Computed values

Compound, Symmetry, Case, Method, Calculated E_gap [eV]
TaNbCo4Al6, "I4/mmm, tetragonal", +0.5% biaxial strain in the (100) plane, r2SCAN+SOC, 0.00